DFT results

PBE run on K1 La1 O3 Pd1 (C2/m, #12), +1.6% biaxial strain parallel to (010) (remark: doubtful) finished: mean electron effective mass = 0.45 m_e
rev-vdW-DF2 run on Pt2 S6 Sn1 (P-31m, #162), -2% biaxial strain parallel to (0001) (remark: doubtful) finished: mean electron effective mass = 0.68 m_e
LDA (VWN) run on cubic CsSnBr3 finished: mean electron effective mass = 0.13 m_e
rev-vdW-DF2 run on WMoS3Se (R3m) finished: mean electron effective mass = 0.67 m_e
PBE+D3(BJ) run on BaO (P4/nmm) finished: mean electron effective mass = 0.44 m_e; vs experiment: BaO (phase not stated): electron mass 0.59 m_e (600 K, Hall mobility)
LDA run on Bi1 Cs2 F6 In1 (Fm-3m, #225) finished: mean electron effective mass = 0.36 m_e
PBEsol run on SrGa2As2 (P21/c), -1% biaxial strain in the (001) plane finished: mean electron effective mass = 0.30 m_e
PBE+D3(BJ) run on Ga1 In3 S1 Se3 (P3m1, #156) finished: mean electron effective mass = 0.09 m_e
PBEsol run on SrAl2TiO6 (R32), at 6 GPa (remark: doubtful) finished: mean electron effective mass = 2.73 m_e
LDA run on MgCdSn2O6 (R3) finished: mean electron effective mass = 0.23 m_e
r2SCAN run on Hf1 O4 Ti1 (Pmmm, #47), uniaxial strain ε = +0.75% along [010] (remark: doubtful) finished: mean electron effective mass = 1.05 m_e
PBE run on cubic ScPb2TaO6 (Fm-3m) finished: mean electron effective mass = 0.28 m_e
LDA run on Sr2PbHfO6 (Fm-3m) finished: mean electron effective mass = 0.33 m_e
LDA run on cubic HfO2 (Fm-3m, #225), under 3 GPa pressure finished: mean electron effective mass = 0.78 m_e
rev-vdW-DF2 run on Mo2 S1 Se3 (Pmn21, #31), -2.4% (001) biaxial strain, out-of-plane dimension fixed (remark: doubtful) finished: mean electron effective mass = 0.48 m_e
PBEsol run on Nb1 O4 Sb1 (Cmmm, #65) finished: mean electron effective mass = 0.23 m_e
PBE run on WMo3S4Te4 (Pm), -3% biaxial strain in the (001) plane (remark: doubtful) finished: mean electron effective mass = 0.52 m_e
optB86b-vdW run on Cd2 Cl6 Zn1 (C2/m, #12), +0.8% biaxial strain parallel to (010) finished: mean electron effective mass = 0.37 m_e
GFN1-xTB (tight binding) run on Mo4S5Se3 (Cm) (remark: doubtful: it relaxed to a cell whose proportions differ from the given one's by over 8%) finished: mean electron effective mass = 0.89 m_e
GFN1-xTB (tight binding) run on Mo4 S1 Se7 (P3m1, #156), +0.5% biaxial strain parallel to (0001) (remark: doubtful: it relaxed to a cell whose proportions differ from the given one's by over 8%) finished: mean electron effective mass = 0.88 m_e
optB88-vdW run on Hf3ZrO8 (Cmmm), at 5 GPa finished: mean electron effective mass = 0.97 m_e
LDA run on Mg3 S1 Se2 (P-6m2, #187) (remark: doubtful) finished: mean electron effective mass = 0.41 m_e
PBE run on Ba2 O6 Ti1 Zr1 (P4/mmm, #123), -0.5% biaxial strain parallel to (110) finished: mean electron effective mass = 0.64 m_e
PBE run on Ge1 N8 Si5 (Pm, #6), +3% (001) biaxial strain, out-of-plane dimension fixed finished: mean electron effective mass = 0.41 m_e
PBE run on Rh2O3(II)-type In2O3, -1% biaxial strain parallel to (100) finished: mean electron effective mass = 0.13 m_e; vs experiment: unstrained In2O3 (Ia-3): electron mass 0.3 m_e (crystalline)
PBEsol run on In1 Li1 O6 Sn2 (R3, #146) finished: mean electron effective mass = 0.25 m_e
GLLB-SC run on ScCu2InO4 (P-3m1), -2% uniaxial strain along [1-100] finished: mean electron effective mass = 0.51 m_e
PBEsol run on Hf1 O6 Zr2 (Immm, #71), under 8 GPa pressure finished: mean electron effective mass = 0.76 m_e
revPBE run on Hf1 S8 Zr3 (P-4m2, #115) finished: mean electron effective mass = 0.22 m_e
PBEsol run on Ge1 O4 Si1 (P21/c, #14), uniaxial strain ε = +0.75% along [001] finished: mean electron effective mass = 0.35 m_e
optB88-vdW run on B1 CaS, -0.75% biaxial strain parallel to (001) (remark: doubtful) finished: mean electron effective mass = 0.42 m_e
PBEsol+D3 run on Ga1 Te1, free-standing 2D crystal, +4% in-plane uniaxial strain perpendicular to the shortest lattice vector finished: mean electron effective mass = 0.21 m_e